{"formula": "bixbyite indium(III) oxide", "case": "Al-on-In substitution, S₆ site of the In sublattice, net charge +2, ignoring scattering by free electrons and holes", "xc": "HSE06 (partly with r2SCAN force constants) + T-matrix and Boltzmann transport", "remark": "the same calculation in r2SCAN missed its lab check on dopants that give free carriers; the defect's scattering is probably a little low; rough, as it's largely extrapolated to long waves; rough, as an atom is too loosely held to be harmonic", "phonon thermal conductivity at 300 K and a defect density of 1 × 10²¹ cm⁻³ [W/(m·K)]": 3.07}
{"formula": "CH₃OH_ads → CH₂OH_ads + H_ads on aluminum-terminated Al₃Ta(110)", "xc": "harmonic transition-state theory on rev-vdW-DF2", "remark": "this method missed its lab check on barriers; a lower minimum than the products' lies just after the saddle", "base-10 logarithm of the per-site reverse rate constant in s⁻¹ at 300 °C and unit coverages": 2.2}
{"formula": "isolated slab with 5 metal-atom layers built from bulk P21/c HfO₂ in the (111) orientation", "case": "double-sided H₂O adsorption, 2 per side per 49 Å² cell", "xc": "r2SCAN+rVV10", "remark": "not checked against measurements", "mean surface M–(μ_1-OH) distance [Å]": 2.08, "average q_Bader of surface OH bound to 1 cation [e]": -0.68, "mean d(M–OH) for surface OH bonded to 2 cations [Å]": 2.12, "average Bader charge of surface OH bonded to 2 cations [e]": -0.66, "mean surface M–(μ_1-H₂O) distance [Å]": 2.19, "average q_Bader of surface H₂O bound to 1 cation [e]": 0.01}
{"formula": "(101) surface of α-cristobalite SiO₂ with a single-silanol density of 4.9 nm⁻²", "case": "O atom (in C2F3O2; bonded to C, and to Si of the surface) of the adsorbed product of the step OH* + CF3COOH → O2CCF3* + H2O, adsorbate coverage of 0.61 per nm²", "xc": "PBEsol ΔSCF on r2SCAN+rVV10 geometries", "remark": "not checked against measurements; the product may have lower forms", "O 1s CLS vs. C-bonded O in gas-phase CF₃COOH [eV]": 0.03}
{"formula": "amorphous In-Ga-Zn oxide (In:Ga:Zn = 1:3:2)", "case": "O atom (bonded to 1 In, 1 Ga and 1 Zn; 3.29 Å from the defect) at an O vacancy holding one H (charge -1; as H on metal; the missing O was bonded to 2 In and 1 Ga; nearest metals In at 1.4 Å, In at 1.8 Å, Ga at 2.3 Å, Zn at 3.4 Å and Zn at 3.4 Å)", "xc": "HSE06 on r2SCAN geometries", "remark": "such values missed their lab check; a learned potential made the glass; metals trap two of the electrons, and in HSE06 such forms are almost never as stable as charge +1", "¹⁷O quadrupolar coupling constant C_Q [MHz]": 4.65}
{"formula": "the gas-phase dissociation Rh(allyl)(CO)2⁺ → Rh(allyl)(CO)⁺ + CO", "xc": "ωB97M-V//ωB97X-D3(BJ)", "remark": "not checked against measurements; far from the other functionals", "ΔE of dissociation at 0 K [eV]": 1.34}
{"formula": "amorphous InGaZnO4 of low density (4.75 g/cm³)", "case": "O atom (bonded to 4 Zn; 3.39 Å from the defect) at an O vacancy (charge 0; the missing O was bonded to 1 In and 3 Zn; nearest metals Zn at 1.6 Å, In at 1.6 Å, Zn at 2.3 Å, Zn at 3.0 Å and Zn at 3.1 Å)", "xc": "DFT-r2SCAN", "remark": "such values missed their lab check; a learned potential made the glass; includes a lasting rearrangement of the glass", "¹⁷O quadrupolar coupling constant C_Q [MHz]": -2.23, "quadrupolar asymmetry parameter η_Q": 0.85}
{"formula": "F⁻-induced In–O bond scission in the In₂O₃ model cluster In(OH)₂(H₂O)-OIn(OH)₂(H₂O) in water", "case": "3 additional explicit H₂O, etchant at 1 mol L⁻¹, path starting with binding of the new group at the metal center", "xc": "ωB97M-V/C-PCM//B3LYP-D4", "remark": "this method missed its lab check; the metal has fewer neighbors than in many solids, so may react far more easily than its film; the metal may hold too few waters; ωB97M-V's barriers on metals are below measured ones; forms with a further bridge, which can be much lower, were left out", "ΔG‡ at 25 °C (maximum rise in G from the reactants or any prior minimum) [kJ mol⁻¹]": 27.5, "log10 of the reaction rate per bond in 1/s from the Eyring equation at 25 °C with 1 M etchant": 8.0}
{"formula": "Ir growth on Ir(111) by thermal ALD, half-cycle A: IrCl(CO)₃, half-cycle B: NH₃", "case": "doses: 10 Pa for 2 s then 100 Pa for 10 s, with 5 s purges", "xc": "a mean-field microkinetic model on optB88-vdW//rev-vdW-DF2 (worse than guessing on published processes)", "remark": "this model missed its lab check; the model has no sink for the precursor's carbon, so any that stays limits growth; unlimited, CVD-like growth from an endless supply of gas; growth may be false, as it's under a layer whose volatility is assumed", "net growth per cycle (GPC) of Ir at 200 °C [atoms/nm²]": 0.26}
{"formula": "splitting of the SiH-Si surface dimer at its Si-Si bond by HF₂⁻ dissolved in water, on a nine-atom Si(100) cage with added H termination that models silicon", "case": "3 extra explicit H2O, [etchant] = 1 M, associative pathway", "xc": "LC-ωPBE-D3(BJ)/SMD//B3LYP-D4", "remark": "this method missed its lab check; the change with temperature is unreliable", "log10 of the reaction rate per bond in 1/s from the Eyring equation at 80 °C with 1 M etchant": -2.8}
{"formula": "single Y atom on free-standing ML 1H-MoTe₂ with one empty Te column", "case": "adatom binding site, substrate supercell of 61 atoms", "xc": "HSE06+rVV10 on r2SCAN+rVV10 geometries", "top filled electronic level, measured from the vacuum level on the side where the atom sits [eV]": -4.82, "lowest unoccupied eigenvalue aligned to the electrostatic vacuum potential on the atom's side [eV]": -3.64}
{"formula": "corundum (aluminum oxide)", "case": "Cu-on-Al substitution, charge -2, atom: O with 3 Al at 1.78 to 1.86 Å, 2.5 Å from the defect", "xc": "r2SCAN ΔSCF", "remark": "such values missed their lab check", "E_B(O 1s) − E_B(O 1s, perfect crystal) [eV]": -1.73, "initial-state O 1s binding-energy shift with respect to the pristine crystal [eV]": -1.75, "ΔE_B(O 1s) due to final-state effects (vs. the pristine host) [eV]": 0.02}
{"formula": "thermal ALD of Mo on Mo(111) from MoOCl4, then H2", "case": "doses: 10 Pa for 2 s then 100 Pa for 10 s, with 5 s purges", "xc": "a mean-field microkinetic model on rev-vdW-DF2 (worse than guessing on published processes)", "remark": "this model missed its lab check; etching; that may be false, as this functional puts deposition too far uphill", "net growth per cycle (GPC) of Mo at 200 °C [atoms/nm²]": -0.91, "net growth per cycle (GPC) of Mo at 300 °C [atoms/nm²]": -0.26, "net growth per cycle (GPC) of Mo at 400 °C [atoms/nm²]": -3.8}
{"formula": "CH3CHCH2 adsorbed on Si-terminated Mo3Si(110)", "xc": "rev-vdW-DF2", "remark": "this method missed its lab check on binding energies", "ΔG_ads (harmonic approximation, 200 °C, 10 Pa) [eV]": 0.56, "ΔG_ads (harmonic approximation, 300 °C, 10 Pa) [eV]": 0.83, "ΔG_ads (harmonic approximation, 400 °C, 10 Pa) [eV]": 1.09}
{"formula": "bare Ru(0001)", "case": "reaction Ru(EtCp)2 → C14H17Ru* + H* (by C-H scission; Ru(EtCp)2 = bis(ethylcyclopentadienyl)ruthenium) at a full inhibitor layer of benzenethiol (bound by PhSH → C6H5* + S* + ½ H2; 1.9 per nm²), 1.57 nm² cell, gas at 10 Pa", "xc": "transition-state theory on rev-vdW-DF2//r2SCAN+rVV10", "remark": "not checked against measurements; an unconfirmed saddle; the inhibitors move aside, over an unknown barrier; with estimated vibrations", "Arrhenius activation energy referenced to the adsorbed state at 250 °C [eV]": 3.08, "log10[k(250 °C)/s⁻¹] for the adsorbed precursor state reacting": -16.9, "log k_b (base 10, backward reaction, s⁻¹) at 250 °C": -2.4, "log10 of the probability of reaction per gas-surface collision at 250 °C": -28.8}
{"formula": "diamond-cubic Ge", "sg": "Fd-3m", "case": "Bi on Ge's site next to a vacancy of Ge, net spin 1 μB at charge -2 and 0 μB at charge -3", "xc": "DFT-r2SCAN", "remark": "depends on the cell's size; one charge would lose its carrier to a band; such energies were too low in their lab check", "vertical optical emission energy, defect to valence band, charge -3 before capture [eV]": 0.44}
{"formula": "amorphous mixed oxide of indium, gallium and zinc in the atomic proportions 3:1:1", "case": "In atom (bonded to 6 O at 2.07 to 2.28 Å), quenched, defect-free, sample ID 2", "xc": "LAK on r2SCAN geometries", "remark": "such values missed their lab check, which had only other elements; a learned potential made the glass", "¹¹⁵In quadrupole coupling C_Q (eQV_zz/h) [MHz]": -208}
{"formula": "gaseous AlH3(NHMe2)", "case": "name: (dimethylamine)trihydridoaluminium", "xc": "binary-encounter-Bethe (BEB) theory on Hartree-Fock orbitals with an ωB97M-V threshold", "remark": "not checked against measurements", "total electron-impact ionization cross section at 10 eV [Å²]": 0.0620, "total electron-impact ionization cross section at 12 eV [Å²]": 0.932, "total electron-impact ionization cross section at 15 eV [Å²]": 2.34, "total electron-impact ionization cross section at 20 eV [Å²]": 5.08, "total electron-impact ionization cross section at 30 eV [Å²]": 8.97, "total electron-impact ionization cross section at 50 eV [Å²]": 11.8}
{"formula": "gaseous SnCl3(OH)", "case": "name: trichloro(hydroxo)tin", "xc": "ωB97M-V//ωB97X-D3(BJ)", "change in cation energy upon geometry optimization from the neutral structure [eV]": -1.01, "ΔE_relax (anion, neutral geometry → anion geometry) [eV]": -1.31}
{"formula": "single Ca atom on freestanding pristine monolayer 1T-PtS₂", "case": "adatom binding site, substrate supercell of 48 atoms", "xc": "r2SCAN+rVV10", "top filled electronic level, measured from the vacuum level on the side where the atom sits [eV]": -4.42, "lowest unoccupied eigenvalue aligned to the electrostatic vacuum potential on the atom's side [eV]": -3.81}
{"formula": "nickel impurity at the CSL Σ5 (310)[001] symmetric tilt boundary in fcc copper", "case": "solute replacing Cu at 3.3 Å from the GB plane, coverage of 1 atom per 0.81 nm²", "xc": "DFT-r2SCAN", "remark": "this method missed its lab check", "segregation energy relative to a substitutional site in bulk Cu (negative = favorable segregation) [eV]": 0.00}
{"formula": "a-InZnO (In:Zn = 1:3)", "case": "O atom (bonded to 1 In and 3 Zn; 2.71 Å from the defect) at an O vacancy holding one H (charge -1; as H on metal; the missing O was bonded to 1 In and 3 Zn; nearest metals Zn at 1.5 Å, Zn at 1.8 Å, In at 2.0 Å, Zn at 2.5 Å and Zn at 3.1 Å)", "xc": "DFT-r2SCAN", "remark": "not checked against measurements; a learned potential made the glass; it may ionize in a larger cell; metals trap two of the electrons, and in HSE06 such forms are almost never as stable as charge +1; without the cell's charged background, about 0.2 eV higher per unit of positive charge; with the core hole its sign may differ", "initial-state O 1s core-level binding energy shift relative to the O average in the defect-free film [eV]": 0.08, "initial-state ΔBE(O 1s) vs. the same atom without the defect [eV]": 0.14}
{"formula": "Ta (bcc) Sigma 19 (331)/[11̄0] symmetric tilt boundary", "xc": "DFT-r2SCAN", "remark": "not checked against measurements", "single-crystal cleavage work parallel to the boundary planes [J m-2]": 5.61}
{"formula": "bare W(110) surface", "case": "reaction Hf(NMe2)4 → Hf(NMe2)3* + NMe2* (Hf(NMe2)4 = tetrakis(dimethylamido)hafnium) at a full inhibitor layer of thiophene (bound by thiophene → C4H4S*; 2.7 per nm²), supercell area of 1.48 nm²", "xc": "r2SCAN+rVV10", "remark": "not checked against measurements; other bonds change too", "reaction energy with the products still adsorbed, referenced to the separated reactants [eV]": -0.80}